Computed values

According to r²SCAN, cadmium grain boundary diffusion in fcc copper at the Σ9 (221)[1$\bar{1}$0] symmetric tilt GB (remark: this method missed its lab check) has a Q along [1$\bar{1}$0] (formation + migration) of 0.80 eV and a Q along [11$\bar{4}$] (formation + migration) of 1.30 eV.

According to r²SCAN, Ta diffusion in bulk hcp Ru (remark: this method missed its lab check) has a Q$_{d}$, including any defect formation of 5.10 eV.

According to GGA-PBEsol, grain boundary diffusion of Zn along the Σ5 (210)[001] symmetric tilt grain boundary in fcc Al (remark: the same calculation in r2SCAN missed its lab check) has a Q along [001] (formation + migration) of 0.46 eV, a Q along [1$\bar{2}$0] (formation + migration) of 0.83 eV, an activation energy difference relative to bulk diffusion, along the easiest direction of -0.83 eV and a difference between grain-boundary and bulk activation energies plus segregation energy (lowest-barrier direction) of -1.01 eV.

At the GGA-PBEsol level, grain boundary diffusion of O along the Σ5 (310)[001] symmetric tilt grain boundary in fcc Rh (remark: the same calculation in r2SCAN missed its lab check) shows a Q along [001] (formation + migration) of 0.72 eV, a Q along [1$\bar{3}$0] (formation + migration) of 0.71 eV, an activation energy difference relative to bulk diffusion, along the easiest direction of -0.77 eV and a difference between grain-boundary and bulk activation energies plus segregation energy (lowest-barrier direction) of -2.30 eV.

At the r²SCAN level, Mo self-diffusion along the Σ13 (510)[001] symmetric tilt grain boundary in bcc Mo (remark: this method missed its lab check; may depend on the cell's width) shows a Q along [1$\bar{5}$0] (formation + migration) of 3.81 eV and an activation energy difference relative to bulk diffusion, along the easiest direction of -2.50 eV.

At the GGA-PBEsol level, Ni diffusion along the Σ9 (114)[1-10] symmetric tilt grain boundary in bcc W (remark: the same calculation in r2SCAN missed its lab check; may depend on the cell's width) shows a Q along [22$\bar{1}$] (formation + migration) of 4.37 eV, an activation energy difference relative to bulk diffusion, along the easiest direction of -2.87 eV and a difference between grain-boundary and bulk activation energies plus segregation energy (lowest-barrier direction) of -4.49 eV.

At the r²SCAN level, Ir self-diffusion along the Σ3 (111)[1-10] symmetric tilt grain boundary in fcc Ir (remark: this method missed its lab check) shows a Q along [1$\bar{1}$0] (formation + migration) of 3.60 eV, a Q along [11$\bar{2}$] (formation + migration) of 3.60 eV and an activation energy difference relative to bulk diffusion, along the easiest direction of -0.72 eV.

At the r²SCAN level, grain boundary diffusion of Ag along the Σ5 (310)[001] symmetric tilt grain boundary in fcc Au (remark: this method missed its lab check; may depend on the cell's width) shows a Q along [1$\bar{3}$0] (formation + migration) of 0.75 eV, an activation energy difference relative to bulk diffusion, along the easiest direction of -0.28 eV and a difference between grain-boundary and bulk activation energies plus segregation energy (lowest-barrier direction) of -0.31 eV.